DFT results

Compound; Symmetry; System; Method; Remark; Formation energy E_f [eV]
In4Al3As7; Imm2; neutral Al-on-As antisite (Al_{As}) (next to 1 Al and 3 In), 28-atom cell, chemical potentials of the pure elements; r2SCAN meta-GGA; -; 2.9
GeSi11; R3; neutral H in an interstitial position (H_{i}), supercell size: 48 atoms, chemical potential limit: Si-rich; r2SCAN meta-GGA; -; 1.7
Sc3Ir3Ge2Si; P31m; neutral vacancy on the Ge sublattice (V_{Ge}), 27-atom cell, chemical potentials of the pure elements; optB88-vdW; doubtful: it includes the strain energy of another functional's geometry; 2.9
TiPtS2Se2; Pm; neutral Li in an interstitial position (Li_{i}), 24-atom cell, chemical potentials of the pure elements; LAK; doubtful: it includes the strain energy of another functional's geometry; -1.2
ordered Hf0.75Zr0.25N; P-6m2; neutral vacancy on the Hf sublattice (V_{Hf}) (site 2 of 2), 32-atom cell, chemical potentials of the pure elements; r2SCAN meta-GGA; -; 3.8
HfPd2Ag; P4/mmm; neutral vacancy on the Ag sublattice (V_{Ag}), 32-atom cell, chemical potentials of the pure elements; vdW-DF3-opt2; doubtful: it includes the strain energy of another functional's geometry; 1.2
LaPdAg2In4; R-3m; neutral vacancy on the Pd sublattice (V_{Pd}), 32-atom cell, chemical potentials of the pure elements; MACE-MPA-0 (machine-learned potential); -; 1.0
MgHfPt2Bi2; Fdd2; neutral Hf interstitial (Hf_{i}), 24-atom cell, chemical potentials of the pure elements; optPBE-vdW; doubtful: it includes the strain energy of another functional's geometry; 2.7
Sr4BiTe3; Pm-3m; neutral Te-on-Sr antisite (Te_{Sr}) (next to 2 Bi and 4 Te), 32-atom cell, chemical potentials of the pure elements; DFT (PBEsol); -; 3.3
Mg3CdZn2S6; Cm; neutral Cd-on-Zn antisite (site 2 of 2), 36-atom cell, from the pure elements; MACE-MPA-0 (machine-learned potential); -; 0.3
In7GaAsSb7; Cm; neutral Sb vacancy (site 6 of 7), 48-atom cell, from the pure elements; r2SCAN meta-GGA; doubtful; 2.9
K4CdBi2; R-3m; neutral vacancy on the Cd sublattice (V_{Cd}), 28-atom cell, chemical potentials of the pure elements; HSE06 hybrid DFT; doubtful: it includes the strain energy of another functional's geometry; 1.2
InGa5As3Sb3; Pmm2; neutral vacancy on the Sb sublattice (V_{Sb}) (site 3 of 3), 24-atom cell, chemical potentials of the pure elements; MS0; doubtful: it includes the strain energy of another functional's geometry; 2.7
Cs2K2ZnSb2; R-3m; neutral vacancy on the Sb sublattice (V_{Sb}), 28-atom cell, chemical potentials of the pure elements; r²SCAN+D4; -; 2.9
Zr2TiMo3N6; P312; neutral vacancy on the Mo sublattice (V_{Mo}) (site 1 of 3), 36-atom cell, chemical potentials of the pure elements; PET-OMat-S (machine-learned potential); -; 1.1
La8RhGe5; I-4; neutral Rh-on-La antisite (Rh_{La}) (9-fold site), 28-atom cell, chemical potentials of the pure elements; r2SCAN meta-GGA; -; 1.7
CdZn5S6; Cm; neutral vacancy on the Zn sublattice (V_{Zn}) (site 4 of 5), 24-atom cell, chemical potentials of the pure elements; vdW-DF-C09; doubtful: it includes the strain energy of another functional's geometry; 4.1
AcZnPO; R-3m; neutral O interstitial (O_{i}), 32-atom cell, chemical potentials of the pure elements; HSE06 hybrid DFT; doubtful: it includes the strain energy of another functional's geometry; -1.8
Ti2ZnSb3; P-4m2; neutral vacancy on the Ti sublattice (V_{Ti}), 24-atom cell, chemical potentials of the pure elements; r2SCAN meta-GGA; -; 2.3
Y5Ir2Sb; Fmmm; neutral vacancy on the Y sublattice (V_{Y}) (3-fold site), 32-atom cell, chemical potentials of the pure elements; DFT (PBEsol); -; 2.7
ZnTe; P-3m1; neutral H interstitial, 36-atom cell, Zn-rich; r²SCAN+D4; doubtful; 1.9
K6O2ClBr; Cmmm; neutral Li in an interstitial position (Li_{i}), 30-atom cell, chemical potentials of the pure elements; r2SCAN meta-GGA; -; 0.6
Mn3Si; Pmmn; neutral Mn-on-Si antisite (Mn_{Si}), supercell size: 32 atoms, chemical potential limit: Mn-rich; r2SCAN meta-GGA; doubtful: the cell may not be fully relaxed; 1.8
IrIn2O6; Pnnm; neutral F in an interstitial position (F_{i}), 36-atom cell, chemical potentials of the pure elements; DFT (PBEsol); -; -0.4